When NbO (Pm3̄m) (at a pressure of 10 GPa) is calculated with HSE03, the density of states within about 0.2 eV of the Fermi level is 0.275 states/eV per atom.